Computed values

Calculations on monoclinic barium orthotitanate with MPB, on r2SCAN with the gap of HSE06 yield a lower wavelength bound of a waveguide's anomalous-dispersion regime of 625 nm.
Calculations on zinc-blende aluminum phosphide with MPB, on r2SCAN with the gap of HSE06 (remark: the shortest wavelength that was tried) yield a lower wavelength bound of a waveguide's anomalous-dispersion regime of 620 nm.
With MPB, on r2SCAN with the gap of HSE06, we obtain for AgAlP2S6 in P2/c, monoclinic a lower wavelength bound of a waveguide's anomalous-dispersion regime of 654 nm.
With MPB, on r2SCAN with the gap of HSE06, we obtain for Sr3Ca2YAlSn5O18 in P21/m, monoclinic a lower wavelength bound of a waveguide's anomalous-dispersion regime of 586 nm.